Computed values

## Pb4MnTe5 in R-3m
DFT-r2SCAN results
ρ: 7.70 g cm⁻³
energy above the convex hull of competing phases: 40 meV per atom
atomisation energy per atom: 3.07 eV/atom

## Mn2BrCl3 in P21
r2SCAN+U+rVV10 results
ρ: 3.55 g cm⁻³
energy above the convex hull of competing phases: 23 meV per atom

## LaAuSn in P6̄2m, hexagonal, treated as non-magnetic
DFT-r2SCAN results
ρ: 9.70 g cm⁻³
atomisation energy per atom: 4.37 eV/atom
density of states at the Fermi energy: 0.51 per eV per atom

## Tl₂MgNiCl₆ in P3̄m1, trigonal
r2SCAN+rVV10 results
ρ: 4.97 g cm⁻³
energy above the convex hull of competing phases: 16 meV per atom
atomisation energy per atom: 3.43 eV/atom

## SrSnN₂ in R3̄m, rhombohedral
r2SCAN+rVV10 results
ρ: 6.80 g cm⁻³
energy above the convex hull of competing phases: 8 meV per atom
atomisation energy per atom: 4.26 eV/atom

## SrGaGe in P6₃mc, hexagonal
DFT-r2SCAN results
ρ: 5.10 g cm⁻³
energy above the convex hull of competing phases: 10 meV per atom
atomisation energy per atom: 3.46 eV/atom
density of states at the Fermi energy: 0.30 per eV per atom

## witherite (BaCO₃)
DFT-PBE results
ρ: 4.11 g cm⁻³
energy above the convex hull of competing phases: 26 meV per atom
atomisation energy per atom: 6.09 eV/atom
lab value: density 4.3 g/cm³ (witherite)

## TiNbSn in P6₃/mmc, hexagonal
DFT-r2SCAN results
ρ: 7.81 g cm⁻³
atomisation energy per atom: 5.11 eV/atom
density of states at the Fermi energy: 0.854 per eV per atom

## LiNbO3-type NiTiO₃
r2SCAN+rVV10 results
ρ: 5.18 g cm⁻³
atomisation energy per atom: 6.20 eV/atom
lab value: NiTiO3 (hexagonal, R-3): density 5 g/cm³ (298 K)

## NaF₃ in R3̄m, rhombohedral
DFT-r2SCAN results
ρ: 2.18 g cm⁻³
atomisation energy per atom: 2.39 eV/atom

## TlMgBr₃ in Pnma, orthorhombic
r2SCAN+rVV10 results
ρ: 5.53 g cm⁻³
energy above the convex hull of competing phases: -15 meV per atom
atomisation energy per atom: 3.15 eV/atom

## Rh₄Be₅ in P3̄1m, trigonal
DFT-r2SCAN results
ρ: 8.13 g cm⁻³
energy above the convex hull of competing phases: 22 meV per atom
atomisation energy per atom: 5.15 eV/atom
density of states at the Fermi energy: 0.36 per eV per atom

## Li3Ni4SnO8 in C2/m
DFT-r2SCAN results
ρ: 5.70 g cm⁻³
energy above the convex hull of competing phases: 22 meV per atom
atomisation energy per atom: 4.66 eV/atom
density of states at the Fermi energy: 0.22 per eV per atom

## HgHfF₆ in P6̄, hexagonal
r2SCAN+rVV10 results
ρ: 8.04 g cm⁻³
energy above the convex hull of competing phases: 36 meV per atom
atomisation energy per atom: 4.75 eV/atom

## Mg₄Co₂SiO₈ in I4/mmm, tetragonal
r2SCAN+U results
ρ: 4.22 g cm⁻³

## Li4Sn in Fm-3m
DFT-r2SCAN results
ρ: 2.05 g cm⁻³
energy above the convex hull of competing phases: 166 meV per atom
atomisation energy per atom: 2.14 eV/atom

## Ta₁₄Os₂PdSe₂ in I4/mmm, tetragonal, treated as non-magnetic
r2SCAN+rVV10 results
ρ: 15.82 g cm⁻³
atomisation energy per atom: 7.85 eV/atom
density of states at the Fermi energy: 0.687 per eV per atom

## LuCuMg3S5 in Cmcm
DFT-r2SCAN results
ρ: 4.35 g cm⁻³
atomisation energy per atom: 4.38 eV/atom

## NiMnO(AsO₄) in C2/c, monoclinic
r2SCAN+U results
ρ: 4.82 g cm⁻³
energy above the convex hull of competing phases: 19 meV per atom

## HfFeSi in Pnma, orthorhombic
DFT-r2SCAN results
ρ: 9.75 g cm⁻³
energy above the convex hull of competing phases: -61 meV per atom
atomisation energy per atom: 5.92 eV/atom
density of states at the Fermi energy: 0.20 per eV per atom

## CsTaO₂F₂ in P4/mmm, tetragonal
r2SCAN+rVV10 results
ρ: 6.37 g cm⁻³
atomisation energy per atom: 6.04 eV/atom

## Mo₂O₅ in P2₁/m, monoclinic
r2SCAN+U results
ρ: 4.17 g cm⁻³
energy above the convex hull of competing phases: 35 meV per atom

## NaLu₂AuTe₄ in R3m, rhombohedral
DFT-r2SCAN results
ρ: 7.36 g cm⁻³
energy above the convex hull of competing phases: 71 meV per atom
atomisation energy per atom: 3.96 eV/atom

## Y₂Pt₂Pb in P4/mbm, tetragonal
DFT-PBE results
ρ: 11.25 g cm⁻³
atomisation energy per atom: 5.52 eV/atom
density of states at the Fermi energy: 0.50 per eV per atom

## ZrTa₂B₆ in P6₃/mmc, hexagonal
DFT-r2SCAN results
ρ: 10.11 g cm⁻³
energy above the convex hull of competing phases: 37 meV per atom
atomisation energy per atom: 7.34 eV/atom
density of states at the Fermi energy: 0.25 per eV per atom

## Li₂ZrPt in F4̄3m, cubic
DFT-PBE results
ρ: 7.61 g cm⁻³
energy above the convex hull of competing phases: 89 meV per atom
atomisation energy per atom: 4.20 eV/atom
density of states at the Fermi energy: 0.85 per eV per atom

## (C₂H₆O)₂(Cl₂) in C2/m, monoclinic
r2SCAN+D4 results
ρ: 1.34 g cm⁻³
energy above the convex hull of competing phases: 268 meV per atom

## GeAs₂Te₄ in C2/m, monoclinic
vdW-DF3-opt2 results
ρ: 6.11 g cm⁻³
energy above the convex hull of competing phases: 4 meV per atom
lab value: GeAs2Te4 (trigonal, R-3m): density 6.26 g/cm³ (X-ray density)

## Ca3MnN3 in Cmcm
DFT-r2SCAN results
ρ: 3.39 g cm⁻³
energy above the convex hull of competing phases: -50 meV per atom
atomisation energy per atom: 4.45 eV/atom

## Fe₅O₇ in Cm, monoclinic
r2SCAN+U results
ρ: 5.54 g cm⁻³
energy above the convex hull of competing phases: 126 meV per atom

## Pb₈BeMn₈O₁₁(BO₃)₇ in P1, triclinic
r2SCAN+U results
ρ: 6.45 g cm⁻³
energy above the convex hull of competing phases: 12 meV per atom

## Y2Te3 in C2/m
r2SCAN+rVV10 results
ρ: 5.42 g cm⁻³
energy above the convex hull of competing phases: 136 meV per atom
atomisation energy per atom: 4.79 eV/atom